{"compound": "Cr2Mn3Al", "space_group": "P4/mmm", "system": "+1.5% biaxial strain in the (001) plane", "method": "r²SCAN", "remark": "without LO-TO splitting", "highest zone-center phonon [cm⁻¹]": 392}